Calculated properties

formula & case & functional & remark & result \\
\hline
InGaZnO4 (amorphous, low density, 4.75 g/cm³) & hydroxyl's H at interstitial H (charge -1; with two electrons trapped on metals) & DFT-r2SCAN & such values missed their lab check, which had only other elements; a learned potential made the glass; some sites may ionize in a larger cell; some sites aren't minima in HSE06; some sites include a lasting rearrangement of the glass; most sites are probably less stable than at charge +1 & magnitude of the ²H NQCC C_Q, 34-site average 0.257 MHz; ²H nuclear quadrupole coupling constant C_Q (absolute value, minimum over 34 sites) 0.161 MHz; ²H C_Q magnitude (max. of 34 sites) 0.319 MHz; ²H NQCC (C_Q) magnitude scatter (1σ, N = 34 sites) 0.047 MHz \\
amorphous In-Ga-Zn oxide (In:Ga:Zn = 2:3:1) & hydroxyl's H at interstitial H (charge +1) & LAK on r2SCAN geometries & such values missed their lab check, which had only other elements; a learned potential made the glass; some sites aren't minima in HSE06; some sites include a lasting rearrangement of the glass & magnitude of the ²H NQCC C_Q, 34-site average 0.238 MHz; ²H nuclear quadrupole coupling constant C_Q (absolute value, minimum over 34 sites) 0.139 MHz; ²H C_Q magnitude (max. of 34 sites) 0.285 MHz; ²H NQCC (C_Q) magnitude scatter (1σ, N = 34 sites) 0.039 MHz; average absolute quadrupolar coupling constant C_Q of H-2, 4 sites with its O bonded to 2 Ga 0.251 MHz; mean magnitude of the ²H quadrupolar coupling constant C_Q over the 3 sites whose O is bonded to 2 In and 1 Zn 0.231 MHz \\
amorphous indium-gallium oxide (1:2 In:Ga) & hydroxyl's H at interstitial H (charge -1; with two electrons trapped on metals) & LAK on r2SCAN geometries & such values missed their lab check, which had only other elements; a learned potential made the glass; some sites may ionize in a larger cell; some sites aren't minima in HSE06; most sites include a lasting rearrangement of the glass; most sites are probably less stable than at charge +1 & mean magnitude of the ²H quadrupolar coupling constant C_Q over the 4 sites whose O is bonded to 2 In and 1 Ga 0.228 MHz; mean magnitude of the ²H quadrupolar coupling constant C_Q over the 11 sites whose O is bonded to 1 In and 1 Ga 0.248 MHz; mean magnitude of the ²H quadrupolar coupling constant C_Q over the 7 sites whose O is bonded to 1 In and 2 Ga 0.217 MHz \\
amorphous oxide with a metal composition of In:Ga:Zn = 3:1:1 & H on metal at an O vacancy holding one H (charge +1) & DFT-r2SCAN & such values missed their lab check, which had only other elements; a learned potential made the glass; some sites include a lasting rearrangement of the glass & magnitude of the ²H NQCC C_Q, 24-site average 0.052 MHz; ²H nuclear quadrupole coupling constant C_Q (absolute value, minimum over 24 sites) 0.016 MHz; ²H C_Q magnitude (max. of 24 sites) 0.088 MHz; ²H NQCC (C_Q) magnitude scatter (1σ, N = 24 sites) 0.017 MHz; average absolute quadrupolar coupling constant C_Q of H-2, 7 sites bonded to 2 In 0.050 MHz; mean absolute value of C_Q(H-2) over the 7 sites bonded to 1 In plus 1 Ga 0.059 MHz \\
amorphous oxide with a metal composition of In:Ga:Zn = 1:2:1 & H on metal at an O vacancy holding two H (charge 0) & HSE06 on r2SCAN geometries & such values missed their lab check, which had only other elements; a learned potential made the glass; some sites include a lasting rearrangement of the glass & magnitude of the ²H NQCC C_Q, 16-site average 0.069 MHz; ²H nuclear quadrupole coupling constant C_Q (absolute value, minimum over 16 sites) 0.041 MHz; ²H C_Q magnitude (max. of 16 sites) 0.102 MHz; ²H NQCC (C_Q) magnitude scatter (1σ, N = 16 sites) 0.018 MHz; mean absolute value of C_Q(H-2) over the 6 sites bonded to 1 Ga plus 1 Zn 0.079 MHz; mean absolute value of C_Q(H-2) over the 3 sites bonded to 1 In plus 1 Ga 0.062 MHz \\
amorphous oxide with a metal composition of In:Ga:Zn = 5:1:6 & H on metal at interstitial H (charge -1) & LAK on r2SCAN geometries & such values missed their lab check, which had only other elements; a learned potential made the glass; some sites include a lasting rearrangement of the glass; most sites probably have a lower form & magnitude of the ²H NQCC C_Q, 28-site average 0.053 MHz; ²H nuclear quadrupole coupling constant C_Q (absolute value, minimum over 28 sites) 0.015 MHz; ²H C_Q magnitude (max. of 28 sites) 0.077 MHz; ²H NQCC (C_Q) magnitude scatter (1σ, N = 28 sites) 0.015 MHz; average absolute quadrupolar coupling constant C_Q of H-2, 3 sites bonded to 2 In 0.067 MHz; mean absolute value of C_Q(H-2) over the 8 sites bonded to 1 In plus 1 Zn 0.055 MHz \\
amorphous In-Ga-Zn oxide (In:Ga:Zn = 4:1:1) & hydroxyl's H at interstitial H (charge +1) & DFT-r2SCAN & such values missed their lab check, which had only other elements; a learned potential made the glass; some sites aren't minima in HSE06; some sites include a lasting rearrangement of the glass & magnitude of the ²H NQCC C_Q, 30-site average 0.232 MHz; ²H nuclear quadrupole coupling constant C_Q (absolute value, minimum over 30 sites) 0.138 MHz; ²H C_Q magnitude (max. of 30 sites) 0.309 MHz; ²H NQCC (C_Q) magnitude scatter (1σ, N = 30 sites) 0.047 MHz; average absolute quadrupolar coupling constant C_Q of H-2, 4 sites with its O bonded to 2 In 0.228 MHz; mean magnitude of the ²H quadrupolar coupling constant C_Q over the 4 sites whose O is bonded to 2 In and 1 Ga 0.235 MHz \\
amorphous In-Zn oxide (In:Zn = 5:1) & H on metal at an O vacancy holding two H (charge +2) & HSE06 on r2SCAN geometries & such values missed their lab check, which had only other elements; a learned potential made the glass; some sites include a lasting rearrangement of the glass & magnitude of the ²H NQCC C_Q, 7-site average 0.054 MHz; ²H nuclear quadrupole coupling constant C_Q (absolute value, minimum over 7 sites) 0.042 MHz; ²H C_Q magnitude (max. of 7 sites) 0.069 MHz; ²H NQCC (C_Q) magnitude scatter (1σ, N = 7 sites) 0.009 MHz; average absolute quadrupolar coupling constant C_Q of H-2, 3 sites bonded to 2 In 0.056 MHz; mean absolute value of C_Q(H-2) over the 3 sites bonded to 1 In plus 1 Zn 0.052 MHz \\
amorphous oxide with a metal composition of In:Ga:Zn = 3:2:1 & H on metal at interstitial H (charge -1) & DFT-r2SCAN & such values missed their lab check, which had only other elements; a learned potential made the glass; some sites aren't minima in HSE06; some sites include a lasting rearrangement of the glass; most sites probably have a lower form & magnitude of the ²H NQCC C_Q, 32-site average 0.059 MHz; ²H nuclear quadrupole coupling constant C_Q (absolute value, minimum over 32 sites) 0.037 MHz; ²H C_Q magnitude (max. of 32 sites) 0.087 MHz; ²H NQCC (C_Q) magnitude scatter (1σ, N = 32 sites) 0.014 MHz; average absolute quadrupolar coupling constant C_Q of H-2, 3 sites bonded to 1 In 0.053 MHz; average absolute quadrupolar coupling constant C_Q of H-2, 10 sites bonded to 2 In 0.056 MHz \\
amorphous In-Ga-Zn oxide (In:Ga:Zn = 3:1:2) & hydroxyl's H at an O vacancy holding two H (charge +2) & LAK on r2SCAN geometries & such values missed their lab check, which had only other elements; a learned potential made the glass; some sites include a lasting rearrangement of the glass & magnitude of the ²H NQCC C_Q, 7-site average 0.233 MHz; ²H nuclear quadrupole coupling constant C_Q (absolute value, minimum over 7 sites) 0.136 MHz; ²H C_Q magnitude (max. of 7 sites) 0.304 MHz; ²H NQCC (C_Q) magnitude scatter (1σ, N = 7 sites) 0.064 MHz \\
amorphous In-Zn oxide (In:Zn = 2:1) & H on metal at interstitial H (charge -1) & DFT-r2SCAN & such values missed their lab check, which had only other elements; a learned potential made the glass; some sites may ionize in a larger cell; some sites aren't minima in HSE06; some sites include a lasting rearrangement of the glass; most sites probably have a lower form & magnitude of the ²H NQCC C_Q, 33-site average 0.053 MHz; ²H nuclear quadrupole coupling constant C_Q (absolute value, minimum over 33 sites) 0.019 MHz; ²H C_Q magnitude (max. of 33 sites) 0.084 MHz; ²H NQCC (C_Q) magnitude scatter (1σ, N = 33 sites) 0.016 MHz; average absolute quadrupolar coupling constant C_Q of H-2, 13 sites bonded to 2 In 0.055 MHz; mean absolute value of C_Q(H-2) over the 9 sites bonded to 1 In plus 1 Zn 0.057 MHz \\
amorphous oxide with a metal composition of In:Ga:Zn = 2:1:2 & hydroxyl's H at interstitial H (charge +1) & LAK on r2SCAN geometries & such values missed their lab check, which had only other elements; a learned potential made the glass; some sites aren't minima in HSE06; some sites include a lasting rearrangement of the glass & magnitude of the ²H NQCC C_Q, 28-site average 0.226 MHz; ²H nuclear quadrupole coupling constant C_Q (absolute value, minimum over 28 sites) 0.127 MHz; ²H C_Q magnitude (max. of 28 sites) 0.299 MHz; ²H NQCC (C_Q) magnitude scatter (1σ, N = 28 sites) 0.047 MHz; average absolute quadrupolar coupling constant C_Q of H-2, 4 sites with its O bonded to 2 In 0.238 MHz; mean magnitude of the ²H quadrupolar coupling constant C_Q over the 3 sites whose O is bonded to 2 In and 1 Ga 0.166 MHz \\